First-principles data

1. adsorbed SiH3SiH2 on the Si-terminated tetragonal-phase MoSi2(112) slab with a preadsorbed CO coverage of 9.7 nm⁻², A = 1.24 nm²: rev-vdW-DF2 (remark: the surface itself rearranges; the layer rearranges into a lower form than its reference; an adsorbed state may be short-lived; the layer has a lower arrangement that the search missed; may include a further rebuilding of the surface) nearest-neighbor distance from adsorbate Si to surface Si 2.38 Å, length of the longest Si-H bond within the adsorbed species 1.50 Å, intramolecular Si–Si bond length of the adsorbed species 2.35 Å
2. SiH3SiHSiH3 adsorbed on the Si-terminated (110) face of Mo3Si after preadsorption of 3.0 CO species per nm², A = 1.35 nm²: rev-vdW-DF2 (remark: an adsorbate has partly split) nearest-neighbor distance from adsorbate Si to surface Si 2.30 Å, shortest Si-Mo distance (adsorbate Si, surface Mo) 2.53 Å, shortest H-Mo distance (adsorbate H, surface Mo) 1.83 Å, length of the longest Si-H bond within the adsorbed species 1.69 Å, longest Si–Si bond in the adsorbed species 2.71 Å